Calculated properties

According to the study of a defect (r2SCAN+rVV10, against HSE06's band edges), Se-site Sb in δ-GaSe has a defect formation energy at mid-gap under the most favorable growth conditions of 0.64 eV.
According to the study of a defect (r2SCAN, against HSE06's band edges), Si-site Ta in HP3-SiS2 has a defect formation energy at mid-gap under the most favorable growth conditions of 1.76 eV.
At the the study of a defect (r2SCAN+rVV10, against HSE06's band edges) level, interstitial H in Ba2Cu2S3 (C2/m) shows a defect formation energy at mid-gap under the most favorable growth conditions of 0.47 eV.
At the the study of a defect (r2SCAN+rVV10, against HSE06's band edges) level, a Zn interstitial in BiGa2P (#122) shows a defect formation energy at mid-gap under the most favorable growth conditions of 1.90 eV and a ΔEf of the interstitial (EF at mid-gap, μ of the pure element) of 1.90 eV.
According to the study of a defect (r2SCAN, against HSE06's band edges), an Ag interstitial in ZrMg2O4 (#12) has a defect formation energy at mid-gap under the most favorable growth conditions of 1.50 eV and a ΔEf of the interstitial (EF at mid-gap, μ of the pure element) of 1.50 eV.
According to the study of a defect (r2SCAN+rVV10, against HSE06's band edges), Te-site Sn in ordered Hg0.25Zn0.75Te (#31) has a defect formation energy at mid-gap under the most favorable growth conditions of 2.35 eV and a defect formation energy E_f (most stable site, EF at mid-gap, growth conditions favoring the defect) of 2.35 eV.
At the the study of a defect (r2SCAN, against HSE06's band edges) level, Sc on Zr's site in Zr3O3N2 (Cmcm) shows a defect formation energy at mid-gap under the most favorable growth conditions of 1.25 eV.
At the the study of a defect (r2SCAN, against HSE06's band edges) level, an Al interstitial in monoclinic Cu2GeS3 shows a defect formation energy at mid-gap under the most favorable growth conditions of 3.60 eV and a ΔEf of the interstitial (EF at mid-gap, μ of the pure element) of 1.28 eV.
At the the study of a defect (r2SCAN, against HSE06's band edges) level, an O interstitial in AlGaCu2S4 (#82) shows a defect formation energy at mid-gap under the most favorable growth conditions of 2.63 eV and a ΔEf of the interstitial (EF at mid-gap, μ of the pure element) of -0.73 eV.
According to the study of a defect (r2SCAN+rVV10, against HSE06's band edges), a H interstitial in As2Te2Se (#166) has a defect formation energy at mid-gap under the most favorable growth conditions of 1.53 eV.
According to the study of a defect (r2SCAN, against HSE06's band edges), a Ni interstitial in AgPS (#62) has a defect formation energy at mid-gap under the most favorable growth conditions of 1.34 eV and a ΔEf of the interstitial (EF at mid-gap, μ of the pure element) of 0.21 eV.
At the the study of a defect (r2SCAN, against HSE06's band edges) level, Cu-site Pt in ZnCu2SiTeSe3 (#8) shows a defect formation energy at mid-gap under the most favorable growth conditions of 2.57 eV.